With HSE06, we obtain for tetragonal potassium iron arsenide (KFeAs) in P4/nmm a computed band gap of 1.41 eV.
With r2SCAN, we obtain for LaPt3Al5 in Pnma a states at Fermi level with spin-orbit coupling of 0.35 per eV per atom and a cohesive energy with spin-orbit coupling of 5.25 eV/atom.